First-principles data

r²SCAN+rVV10 run on silver niobium sulfide AgNb4S8 in R3m (remark: the magnetic order is undecided) finished: magnetic moment = 0.14 μB per atom
r²SCAN+rVV10 run on Sc2Se2S in C2/m finished: magnetic moment = 0.00 μB per atom